Ba₃Al₂GeSi (#15)
functional: PBEsol
volume: 30.7 Å^3/atom

WTiMo2Te8 (Imm2), -2.4% uniaxial strain along [010]
functional: rev-vdW-DF2
volume: 25.1 Å^3/atom

Ta₃RhFe₂Al₃ (#189)
functional: HSE06
volume: 14.5 Å^3/atom

NaLiZnO₂ (#156), under uniaxial strain of -3.6% in the [0001] direction
functional: MACE-MPA-0 (machine-learned potential)
volume: 11.0 Å^3/atom